Within PBEsol, Nb₄O₅ (P4₂/nmc, no. 137) (biaxial ε∥ = +2.4%, (100) plane) is found to have an optical reflectivity at a wavelength of 589 nm of 45.83 %, a refractive index n (λ = 589 nm) of 4.323, an optical constant k at λ = 589 nm of 1.893, a refractive index n (λ = 193 nm) of 2.000 and an optical constant k at λ = 193 nm of 1.274.
Within PBEsol, Ra₂LaOsO₆ (Fm3̄m, no. 225) (biaxial ε∥ = +1%, (001) plane) is found to have an optical reflectivity at a wavelength of 589 nm of 20.05 %, a refractive index n (λ = 589 nm) of 2.621, an optical constant k at λ = 589 nm of 0.045, a refractive index n (λ = 193 nm) of 2.716 and an optical constant k at λ = 193 nm of 1.602.
Within PBEsol, ThCuPO (P4/nmm, no. 129) (biaxial ε∥ = +2%, (110) plane) is found to have an optical reflectivity at a wavelength of 589 nm of 44.26 %, a refractive index n (λ = 589 nm) of 4.399, an optical constant k at λ = 589 nm of 1.556, a refractive index n (λ = 193 nm) of 2.251 and an optical constant k at λ = 193 nm of 2.246.
Within PBEsol, Sr₂Rh₂GeSi (P4mm, no. 99) is found to have an optical reflectivity at a wavelength of 589 nm of 44.49 %, a refractive index n (λ = 589 nm) of 2.094, an optical constant k at λ = 589 nm of 2.348, a refractive index n (λ = 193 nm) of 1.479 and an optical constant k at λ = 193 nm of 1.388.
Within HSEsol, boron monosulfide (Fmm2, no. 42) is found to have an optical reflectivity at a wavelength of 589 nm of 17.93 %, a refractive index n (λ = 589 nm) of 2.469, an optical constant k at λ = 589 nm of 0.000, a refractive index n (λ = 193 nm) of 4.050 and an optical constant k at λ = 193 nm of 0.641.
La₂Ni₄CuSi₃ (P4̄m2, no. 115) (biaxial ε∥ = -0.5%, (110) plane) was studied in PBEsol, where its optical reflectivity at a wavelength of 589 nm equals 53.42 %, its refractive index n (λ = 589 nm) equals 2.493, its optical constant k at λ = 589 nm equals 3.034, its refractive index n (λ = 193 nm) equals 1.637 and its optical constant k at λ = 193 nm equals 1.868.
Within B3PW91, Mg₂Zn₂SSe₃ (P4̄2₁m, no. 113) is found to have an optical reflectivity at a wavelength of 589 nm of 15.18 %, a refractive index n (λ = 589 nm) of 2.277, an optical constant k at λ = 589 nm of 0.000, a refractive index n (λ = 193 nm) of 3.145 and an optical constant k at λ = 193 nm of 1.371.
TiMn4Al (F-43m) was studied in PBEsol (remark: doubtful: two programs disagree under PBEsol), where its optical reflectivity at a wavelength of 589 nm equals 64.93 %, its optical constant k at λ = 589 nm equals 4.324 and its optical constant k at λ = 193 nm equals 1.951.
Ga₂Al₄As₃Sb₃ (P3m1, no. 156) was studied in LDA, where its optical reflectivity at a wavelength of 589 nm equals 40.44 %, its refractive index n (λ = 589 nm) equals 4.343, its optical constant k at λ = 589 nm equals 0.787, its refractive index n (λ = 193 nm) equals 0.891 and its optical constant k at λ = 193 nm equals 2.407.
Within PBEsol, Al₄B₂N₂As₃P (P1, no. 1) (at 10 gigapascals) is found to have an optical reflectivity at a wavelength of 589 nm of 32.92 %, a refractive index n (λ = 589 nm) of 3.670, an optical constant k at λ = 589 nm of 0.275, a refractive index n (λ = 193 nm) of 2.090 and an optical constant k at λ = 193 nm of 2.671.
SrMgSn₂Se₄ (Cmmm, no. 65) (+3% (100) biaxial strain, out-of-plane dimension fixed) was studied in PBEsol, where its optical reflectivity at a wavelength of 589 nm equals 50.97 %, its refractive index n (λ = 589 nm) equals 3.539, its optical constant k at λ = 589 nm equals 2.876, its refractive index n (λ = 193 nm) equals 1.428 and its optical constant k at λ = 193 nm equals 1.912.
NbRu₃ (I4/mmm, no. 139) was studied in PBEsol, where its optical reflectivity at a wavelength of 589 nm equals 68.85 %, its refractive index n (λ = 589 nm) equals 3.777, its optical constant k at λ = 589 nm equals 5.068, its refractive index n (λ = 193 nm) equals 0.917 and its optical constant k at λ = 193 nm equals 2.754.
MgSc₄Co₅ (P4/mmm, no. 123) was studied in r2SCAN, where its optical reflectivity at a wavelength of 589 nm equals 41.23 %, its refractive index n (λ = 589 nm) equals 2.229, its optical constant k at λ = 589 nm equals 2.178, its refractive index n (λ = 193 nm) equals 0.784 and its optical constant k at λ = 193 nm equals 2.148.
Within PBEsol, Re₃Fe₃Ga₂ (Pmmm, no. 47) (constrained to the Mn₃Fe₃Ga₂ lattice) is found to have an optical reflectivity at a wavelength of 589 nm of 66.44 %, a refractive index n (λ = 589 nm) of 3.319, an optical constant k at λ = 589 nm of 4.573, a refractive index n (λ = 193 nm) of 1.696 and an optical constant k at λ = 193 nm of 2.228.
Within rev-vdW-DF2, 1T-TiSe2 (P-3m1) (+1.5% uniaxial strain along [1-100]) is found to have an optical reflectivity at a wavelength of 589 nm of 30.36 %, a refractive index n (λ = 589 nm) of 2.362, an optical constant k at λ = 589 nm of 1.505, a refractive index n (λ = 193 nm) of 0.901 and an optical constant k at λ = 193 nm of 1.386. When unstrained TiSe2 (P-3m1) is measured, the refractive index is 5.92.
Within PBEsol, Ti3NiRh2 (P4/mmm) is found to have an optical reflectivity at a wavelength of 589 nm of 42.88 %, a refractive index n (λ = 589 nm) of 3.223, an optical constant k at λ = 589 nm of 2.176, a refractive index n (λ = 193 nm) of 0.849 and an optical constant k at λ = 193 nm of 2.443.